Computed values

When Nb2Ta5 in R-3m is calculated with LDA, the DOS within ~0.2 eV of EF is 1.381 states/eV per atom.

When K2LiAg3V2O8 in P-4 (+1% biaxial strain in the (001) plane) is calculated with r²SCAN, the calculated VBM–CBM gap is 1.95 eV.

We ran PET-MAD-S 1.6 (machine-learned potential) on TaC2 in P6/mmm (remark: doubtful: it relaxed to a cell whose proportions differ from the given one's by over 8%) and found that its heat of formation is 1.29 eV per atom.

We ran rev-vdW-DF2 on C2HgN2Se2 in C2/m and found that its hole eff. mass (directional harmonic avg.) is 0.983 m_e.

We ran HSE06 on La2YO2 in I4/mmm and found that its minimum optical phonon frequency ω_min at the Γ point (imaginary modes negative) is 39.18 cm⁻¹.

When SrMgO4 in C2 (+1.5% biaxial strain in the (100) plane) is calculated with GGA-PBEsol, the cell volume per atom is 12.3 Å3/atom.

When ZrV2O6 in Cm (spins up-up-down) is calculated with GGA-PBEsol, the magnetic moment per atom is 0.08 Bohr magnetons per atom.

We ran MS0 on Ru2HfGe2 in I4/mmm and found that its DOS within ~0.2 eV of EF is 0.302 states/eV per atom.

We ran HSE06+D3(BJ) on ReNb2WSe8 in Pmm2 (remark: doubtful: it includes the strain energy of another functional's geometry) and found that its heat of formation is -0.78 eV per atom.

We ran HSE06 on ordered LaNiSn0.5Si0.5As in P4mm (+0.5% biaxial strain in the (001) plane) and found that its DOS within ~0.2 eV of EF is 0.453 states/eV per atom, its ΔE vs. the undeformed cell is 0.426 meV atom⁻¹ and its average in-plane stress (σxx + σyy)/2 (tensile > 0) is 0.786 GPa.

We ran r²SCAN on Cu5Hg2Al in I4/mmm and found that its bulk modulus B is 123 GPa.

We ran HSE06 on Cd4Zn2S3Te3 in Cm and found that its calculated VBM–CBM gap is 1.01 eV.

We ran GGA-PBEsol on Ta4Pd in I4/m (at 7.5 GPa) and found that its DOS within ~0.2 eV of EF is 0.862 states/eV per atom.

When MgHg2Zn2S5 in C2221 is calculated with r²SCAN, the cell volume per atom is 22.6 Å3/atom.

When ordered Hf0.75Ti0.25Fe2 in R3m (+1.5% biaxial strain in the (10-10) plane, other dimensions held) is calculated with GGA-PBEsol (remark: doubtful), the DOS within ~0.4 eV of EF is 0.919 states/eV per atom, the spin polarisation in the vicinity of the Fermi level is -10.87 %, the maximum spin magnetic moment on a single atom is 1.844 μB, the ΔE vs. the undeformed cell is 7.660 meV atom⁻¹ and the average in-plane stress (σxx + σyy)/2 (tensile > 0) is 5.975 GPa.

We ran optB88-vdW on TiNi2Pt in P4/mmm (+3% biaxial strain in the (001) plane, other dimensions held) and found that its avg. Fermi velocity vF is 1.729 10⁵ m/s.

When CrRh6Au in P4/mmm is calculated with GGA-PBEsol, the elastic stiffness coefficient c13 is 192.5 GPa, the elastic stiffness coefficient c33 is 405.3 GPa, the elastic stiffness coefficient c44 is 158.6 GPa, the maximum spin magnetic moment on a single atom is 0.698 μB, the ν (Hill average) is 0.277 and the longitudinal sound velocity vl (polycrystalline) is 5.896 km/s.

We ran r2SCAN+D3(BJ) on V4S5Se2Te in P3m1 and found that its density ρ is 4.723 g/cm^3, its avg. NN distance rNN is 2.417 Å, its a-axis length is 3.260 Å, its c is 24.82 Å and its average nearest-neighbor distance at the 6-coordinate V site is 2.432 Å.

We ran GGA-PBEsol on Cd2CuHgTe4 in Pmm2 and found that its heat of formation is -0.19 eV per atom.

We ran r²SCAN on K3TaSeTe3 in R3m (+0.5% uniaxial strain along [0001]) and found that its conduction-band effective mass is 0.99 m_e.

We ran OFR2 on Nb6V in R-3 (+1.5% biaxial strain in the (0001) plane) and found that its DOS within ~0.2 eV of EF is 1.555 states/eV per atom.

When TiAg2Al in P4/mmm is calculated with HSE12, the minimum optical phonon frequency ω_min at the Γ point (imaginary modes negative) is 85.04 cm⁻¹.

When ordered Sn1.5Si2.5Pb3 in R3m is calculated with HSE06, the calculated VBM–CBM gap is 0.00 eV.

We ran HSE12 on Al3NbW2Ag2 in Pmm2 (at 3 GPa) and found that its DOS within ~0.2 eV of EF is 0.283 states/eV per atom.

We ran GGA-PBEsol on AgIn8 in I4/mmm and found that its DOS within ~0.2 eV of EF is 0.440 states/eV per atom.

We ran r²SCAN on MnFeCo3Ni3 in C2/m (on the lattice of MnFePd3Ni3) and found that its DOS within ~0.2 eV of EF is 0.602 states/eV per atom, its spin polarisation in the vicinity of the Fermi level is -47.75 % and its maximum spin magnetic moment on a single atom is 3.778 μB.

When ordered In0.625Ga0.375N in C222 is calculated with mBJ, the optical transition energy (median) is 6.583 eV.

We ran MACE-MPA-0 (machine-learned potential) on Mg6GeO8 in Fm-3m (+1.6% biaxial strain in the (001) plane, other dimensions held) and found that its ΔE vs. the undeformed cell is 4.767 meV atom⁻¹ and its average in-plane stress (σxx + σyy)/2 (tensile > 0) is 4.464 GPa.

When ordered SnS0.75Se0.25 in Amm2 is calculated with r2SCAN+rVV10, the a-axis length is 8.226 Å, the b is 4.115 Å, the c is 11.63 Å, the density ρ is 5.481 g/cm^3, the avg. NN distance rNN is 2.607 Å and the d_min(Se–first shell) is 2.701 Å.

When Mo4Cu3 in Fmmm (+2.4% uniaxial strain along [001]) is calculated with PET-OMAD-S (machine-learned potential), the ΔE vs. the undeformed cell is 4.506 meV atom⁻¹ and the uniaxial stress (tension positive) is 4.385 GPa.

When WRu2Ga in P4/mmm is calculated with HSE06, the calculated VBM–CBM gap is 0.00 eV.

When InGaSe2 in P3m1 is calculated with rev-vdW-DF2, the elastic stiffness coefficient c33 is 32.48 GPa, the elastic stiffness coefficient c44 is 9.17 GPa and the ν (Hill average) is 0.258.